Computed values

formula	symmetry	system	theory	remark	result
BaTiO3	#99	tetragonal perovskite structure, in tension along [001], other stresses relaxed	r2SCAN	in r2SCAN the structure is unstable, or nearly so, even before it's strained; the structure may change to another form before the highest stress	true tensile stress at 27.5% strain 5.71 GPa; true tensile stress at 30% strain 6.58 GPa; true tensile stress at 32.5% strain 7.79 GPa; true tensile stress at 35% strain 9.04 GPa; true tensile stress at 37.5% strain 10.4 GPa; true tensile stress at 40% strain 11.9 GPa
Ru(0001) with adsorbed CCCCC	-	-	rev-vdW-DF2	this method missed its lab check	ΔEf [CH4(g)/H2(g) reference] 7.42 eV
InGaZnO4	#10	Al_Ga–V_Ga center, Ga and Zn ordered in rows, charge -3, atom: Al with 5 O at 1.73 to 2.14 Å, part of the defect	PBEsol ΔSCF on r2SCAN geometries	such values missed their lab check, which had only other elements	Al 2p core-level binding energy shift relative to substitutional Al on the Ga site in charge state 0 -1.30 eV
diamond cubic Si	Fd-3m	Zn on Si's site next to interstitial Cu, in its lowest form at each charge	DD-r2SCAN	the spin is unsure	minimum principal component of the elastic dipole tensor, charge state +1, Fermi level at the valence band maximum (positive for expansion) 1.5 eV; middle of the three eigenvalues of the elastic dipole P, charge state q = +1, Fermi level pinned at the VBM, P > 0 for expansion 1.5 eV; largest eigenvalue of the defect force-dipole tensor at charge +1, with the Fermi level at the valence band edge (positive when the defect expands the lattice) 11.4 eV
aqueous conversion of [Cu(C2H6O2)(H2O)5]²⁺ (octahedral, doublet, ligand bound by 1 alcohol OH, protonated at alcohol O and coordinated alcohol O) to [Cu(C2H6O2)(H2O)4]²⁺ (square pyramidal, doublet, ligand bound by 1 alcohol OH, protonated at alcohol O and coordinated alcohol O)	-	balanced by liquid water; ligand, in any protonation state: ethylene glycol	PBE0-D3(BJ)/SMD//B3LYP-D4 with no outer waters	not checked against measurements	standard free energy change ΔG° at 25 °C 10.2 kJ mol⁻¹
missing N atom at the 180° domain boundary on (10-10) in wurtzite-phase AlN	-	IDB* zigzag wall, q = +1, 185 Å² of wall per defect, wall kept planar as it moves	r2SCAN on r2SCAN+rVV10 geometries	not checked against measurements	total barrier to moving the same area of domain wall with no defect present 6.017 eV
HfZrO4	Pc	Sr on Hf's site, an ordered alloy, in its lowest form at each charge	DD-r2SCAN	not checked against measurements	minimum principal component of the elastic dipole tensor for q = 0 (positive = expansive) 15.9 eV; intermediate eigenvalue of the elastic dipole tensor in charge state 0 (positive for lattice expansion) 19.1 eV; P1 in the 0 charge state (elastic dipole principal values ordered P1 ≥ P2 ≥ P3, positive for dilatation of the crystal) 25.9 eV
gaseous SnMe3Et	-	name: ethyltrimethyltin	ωB97M-V without VV10//ωB97X-D3(BJ)	not checked against measurements	isotropic static electronic polarizability 15.6 Å^3
gas-phase negative ion formation via e⁻ + TaCl5(AsH3) → TaCl4(AsH3)⁻ + Cl	-	-	r2SCAN-D4//ωB97X-D3(BJ)	not checked against measurements	Eth (thermochemical, 0 K) 1.95 eV
amorphous-phase In2O3	-	O atom (bonded to 4 In; to 3 In without the defect; 2.47 Å from the defect) at interstitial H (charge -1; as H on metal; nearest metals In at 1.8 Å, In at 2.0 Å, In at 2.5 Å, In at 3.3 Å and In at 3.7 Å)	LAK on r2SCAN geometries	such values missed their lab check; a learned potential made the glass; usually not the lowest form at this charge	¹⁷O QCC (C_Q) -1.50 MHz
*Al(CH3)2Cl + *ScCl3 → *Al(CH3)2Cl2 + *ScCl2 on the mixed Al/Sc-terminated Al3Sc(111) surface	-	-	RPBE//rev-vdW-DF2	this method puts whole depositions too far uphill	energy change of the surface reaction, each species adsorbed on its own 0.94 eV
Cu(111) with a 1,5-cyclooctadiene adlayer	-	0.9 nm² cell, cod: 1,5-cyclooctadiene	optB88-vdW//rev-vdW-DF2	not checked against measurements	average adsorption energy per adsorbate at a coverage of 1.1 nm⁻² (negative if bound) -0.85 eV; average adsorption energy per adsorbate at a coverage of 2.2 nm⁻² (negative if bound) -0.88 eV
fluorine substituting for oxygen in amorphous indium gallium zinc oxide (In:Ga:Zn = 10:1:1)	-	O site originally coordinated by Ga (1.87 Å) and two In (2.19 and 2.31 Å)	HSE06	a learned potential made the glass; not checked against measurements; one site in one model	ΔE for filling V_O with ½F2 (q = 0 → +1, EF = E_CBM, negative if favorable) -5.29 eV; ΔE for filling V_O with ½F2 (q = +2 → +1, EF = E_CBM, negative if favorable) -4.36 eV
gaseous B(CO)⁺	-	singlet, cation of: carbonylboron	ωB97X-D3(BJ)	-	mode 1 harmonic frequency (4 modes sorted low to high) 196 cm-1; mode 2 harmonic frequency (4 modes sorted low to high) 200 cm-1; mode 3 harmonic frequency (4 modes sorted low to high) 345 cm-1; mode 4 harmonic frequency (4 modes sorted low to high) 2365 cm-1
first transition state in the aqueous oxidation of the Si-Si bond of SiH(SiH3)2-SiH3 (a cluster model of silicon) by HO2⁻	-	3 further explicit waters, etchant at 1 mol/L, multistep oxidation; at this point: Si-O forms	ωB97M-V/SMD//B3LYP-D4	-	Si-Si Wiberg bond order (bond to the leaving group) 0.98; IAO charge on the central Si atom 0.00 e; IAO partial charge of the leaving silicon atom 0.46 e
methylated a-SiO2 representing SiOCH, with surface densities of 2.8 nm⁻² for Si-CH3 and 1.4 nm⁻² for OH	-	bis(ethylcyclopentadienyl)ruthenium adsorbed on a full inhibitor layer of pivalic acid (bound by tBuCOOH + OH* → C5H9O2* + H2O; 0.7 per nm²), supercell area of 1.45 nm²	r2SCAN+rVV10	not checked against measurements; one patch of a glass that a learned potential made; the slab may have a lower form	adsorption energy for molecular (undissociated) adsorption, negative if favourable -0.74 eV
amorphous In-Ga-Zn oxide (In:Ga:Zn = 2:1:1)	-	O atom (bonded to 2 In and 2 Zn at 1.94 to 2.25 Å), defect-free, quenched sample 6	HSE06 on r2SCAN geometries	such values missed their lab check; a learned potential made the glass	¹⁷O QCC (C_Q) 2.18 MHz
clean CoSi2(111) surface with Si–Co–Si trilayer termination	-	N atom (bonded to 2 C and Sn, and to Si of the surface; N-C 1.48 to 1.49 Å, N-Sn 2.33 Å, N-surface Si 1.94 Å) of intact adsorbed Sn(NMe2)4, θ = 0.91 nm⁻²	r2SCAN ΔSCF on r2SCAN+rVV10 geometries	its lab check passed, but had no case like this; partly dissociated, with a bond stretched by over 18%; at best metastable, as a reacted form is lower	binding energy Eb of the nitrogen 1s level with respect to the Fermi energy after calibration to one experimental line 399.19 eV
two-atom system of uncharged Ag and Ir in free space	-	lowest electronic state found, head-on collision, vs. center-of-mass energy	scalar-relativistic r2SCAN	not checked against measurements	minimum interatomic separation R_min in a collision at 300 eV 0.975 Å; minimum interatomic separation R_min in a collision at 1000 eV 0.740 Å; minimum interatomic separation R_min in a collision at 3000 eV 0.545 Å
gaseous Zn(EtCp)⁺	-	singlet, cation of: (ethylcyclopentadienyl)zinc	ωB97X-D3(BJ)	-	zero-point vibrational energy 3.838 eV
Ti on Zr's site in a stack of monoclinic ZrO2(010) between TiN(001) electrodes with 5.5 more O per nm²	-	10.7 Å from the electrode's outer plane at interface 1, in the monoclinic ZrO2, at a site bonded to 7 O, 9.2×10¹³ per cm²	LAK	one site in one model	defect charge state in electronic equilibrium with the electrode 0.00 e; number of electrons transferred from the defect to the electrode (Bader) -0.01; Bader partial charge of Ti 2.40 e
gas-phase dissociation TaMeCl4⁺ → TaCl4 + CH3⁺	-	-	ωB97M-V//ωB97X-D3(BJ)	not checked against measurements	0 K dissociation energy 2.89 eV
Si2(ads) on RuAl(100) with Al termination	-	-	rev-vdW-DF2	this method missed its lab check	ΔEf [SiH4(g)/H2(g) reference] -0.05 eV
4H-SiC	-	P_i defect, 4H host, orientation-averaged, defect in the +1 charge state, scattering by free electrons and holes omitted	HSE06 (partly with r2SCAN force constants) + T-matrix and Boltzmann transport	the same calculation in r2SCAN missed its lab check on dopants that give free carriers; the defect's scattering is probably a little low; from a small supercell, whose images affect the defect strongly	defect concentration giving ΔκL/κL,0 = −10% at room temperature 2e+18 cm⁻³; defect concentration giving ΔκL/κL,0 = −50% at room temperature 3.5e+19 cm⁻³
bare Mo(110)	-	intact adsorbed (benzene)(1,3-cyclohexadiene)ruthenium, coverage 0.89 per nm²	r2SCAN on r2SCAN+rVV10 geometries	partly dissociated, with a bond stretched by over 18%	Φ_(surface+adsorbate) 3.31 eV
rutile-structured TiO2 with 2 aluminum substituted for titanium and 1 missing oxygen atom per 8 formula units	-	most stable configuration found, (110)-oriented film, -2% in-plane biaxial strain, Cm symmetry	r2SCAN+rVV10	not checked against measurements	energy cost of straining the stress-free cell 41.2 meV per formula unit; average in-plane stress (tensile positive) -11.2 GPa
one Hf atom on a perfect, vacancy-free 1H-MoS2 ML sheet (freestanding)	-	-	r2SCAN+rVV10	not checked against measurements; a trap on the path costs more to leave; assumes that the spin changes freely	permeation barrier across the sheet, referenced to the landing site 2.48 eV
first intermediate in the aqueous cleavage of the Si-Si bond of Si(SiH3)F2-SiH3 (a cluster model of silicon) by water	-	3 further explicit waters, in pure water, associative path; at this point: adduct	ωB97M-V/SMD//B3LYP-D4	-	Si-Si Wiberg bond order (bond to the leaving group) 0.92; IAO charge on the central Si atom 1.18 e; IAO partial charge of the leaving silicon atom 0.32 e; Wiberg bond order of the new Si–O bond 0.65
gaseous CoCp(C2H4)2⁺	-	doublet, cation of: (cyclopentadienyl)bis(ethylene)cobalt	ωB97M-V//ωB97X-D3(BJ)	-	electronic energy difference E(quartet) − E(doublet) 0.26 eV
amorphous Al2O3 with 7.2 OH per 100 Å² of surface	-	reaction O-[C4H12NSi]* + Hf(NMe2)4 → O-Hf(NMe2)3* + [C4H12NSi]NMe2 (Hf(NMe2)4 = tetrakis(dimethylamido)hafnium) at a full inhibitor layer of bis(dimethylamino)dimethylsilane (bound by SiMe2(NMe2)2 + H* → SiC4H12N* + C2H7N; 1.8 per nm²), less one molecule per cell,, supercell area of 1.11 nm²	optB88-vdW//r2SCAN+rVV10	not checked against measurements; from a constrained structure, not a true saddle; one patch of a glass that a learned potential made; the slab has a lower form	ETS relative to the separated reactants -0.03 eV
otherwise H-passivated Ge(110) surface	-	reaction H2S(g) → SH* + H* (dissociative adsorption) at two bonded surface atoms (bare Ge and bare Ge), surface supercell of 1.36 nm²	transition-state theory on HSE06-D3(BJ)//r2SCAN+rVV10	r2SCAN+rVV10 missed its lab check on barriers	log10 of the rate in s⁻¹ per unoccupied site for gas-phase reactant at 1 Torr crossing the barrier at 300 °C 4.5; log10 of the rate in s⁻¹ per unoccupied site for gas-phase reactant at 1 Torr crossing the barrier at 400 °C 4.1; log10 of the rate in s⁻¹ per unoccupied site for gas-phase reactant at 1 Torr crossing the barrier at 500 °C 3.8; log k (base 10, s⁻¹) referenced to the adsorbed state, T = 300 °C 8.7; log k (base 10, s⁻¹) referenced to the adsorbed state, T = 400 °C 9.3; log k (base 10, s⁻¹) referenced to the adsorbed state, T = 500 °C 9.7
monoclinic HfO2, space group P21/c, with Si on 6.25% and Ce on 6.25% of cation sites	-	zero stress, one Hf28Si2Ce2O64 special quasirandom structure (SQS)	HSE06	not checked against measurements	shortest edge length of the pseudo-cubic unit cell 5.137 Å; intermediate pseudocubic lattice parameter 5.138 Å; longest pseudocubic axis 5.372 Å